When La on Si's site in TiSi (space group Pnma) is calculated with PBEsol on r2SCAN geometries (remark: not checked against measurements), the heat of solution of lanthanum (references: bulk La and bulk Si) is 4.94 eV.